Calculations on the Ag-H pair (Ag on Cu's site and interstitial H) in copper (Cu) (space group Fm-3m) (108-site supercell, 3.12 Å apart, sharing 3 host neighbours, H beside 6 Cu) with DFT (r2SCAN) yield a relaxation volume change ΔV_rel on pairing of -0.2 Å3, a maximum displacement d_max of the host atoms of 0.08 Å, a q_Bader(Ag) of -0.18 e, a shortest silver-copper distance of 2.59 Å, an Ag off-site displacement of 0.01 Å and a q_Bader(H) of -0.28 e. With DFT (r2SCAN), we obtain for the Ru-N pair (Ru on Al's site and interstitial N) in aluminum (Al) (space group Fm-3m) (108-site supercell, 3.45 Å apart, sharing 2 host neighbours, N beside 4 Al) a relaxation volume change ΔV_rel on pairing of 0.8 Å3, a maximum displacement d_max of the host atoms of 0.16 Å, a q_Bader(Ru) of -3.36 e, a shortest ruthenium-aluminum distance of 2.70 Å, a Ru off-site displacement of 0.09 Å and a q_Bader(N) of -2.47 e.